First-principles data

| Crystal | Theory | Mg height above the topmost atoms of the clean surface [angstrom] | off-centre displacement of the magnesium atom [angstrom] | r(Mg–nearest W) [angstrom] | AIM atomic charge q_Mg [e] | max. host atom displacement [angstrom] |
|---|---|---|---|---|---|---|
| W(100) with one top-layer W atom replaced by Mg | rev-vdW-DF2 | 0.43 | 0.53 | 2.91 | 1.28 | 0.22 |